Q: What does PBEsol give for the Bi_Ga defect in B2 CoGa in Pm-3m (1-in-16 replacement)?
A: The lattice parameter a is 2.883 Å, the mean dopant–neighbour distance over the 8 closest atoms is 2.557 Å and the lattice volume change on a per-atom basis is 3.082 %.

Task: estimate the PBEsol+SOC result for the Sb_S defect (5-fold site) in NpS2 in P4/nmm (doped with 12.5% antimony).
Answer: D(E) averaged from about 0.4 eV below to about 0.4 eV above E_F 1.744 states/eV per atom, total spin magnetic moment of the cell 10.75 μB, largest local magnetic moment (spin contribution) 3.097 μB and largest orbital moment magnitude on any atom 3.256 μB